{"formula": "bare monoclinic ZrO2(-111)", "case": "surface Zr atom (bonded to 6 O, and to F of the adsorbate; 0.9 Å below the adsorbate-free surface's top heavy atom; one of 2 alike) beside intact adsorbed octafluorocyclobutane, coverage 0.75 per nm²", "xc": "r²SCAN+rVV10", "minimum Zr–O bond length [angstrom]": 1.98, "maximum Zr–O bond length [angstrom]": 2.29, "Zr–F(ads) bond length [angstrom]": 2.68}